Computed values

near-interface N_O plus F in an a-HfO₂/a-In₂O₃ stack, 2.3 Å into the amorphous In2O3 from interface 1
functional: r2SCAN
remark: one site in one model; the glass itself may hold the carrier; includes a wider rearrangement of the stack; an unsure charge correction; the same calculation in HSE06 missed its lab check
trap energy ET − EV for the +6/+4 transition, with respect to the a-In₂O₃ valence band: 0.20 eV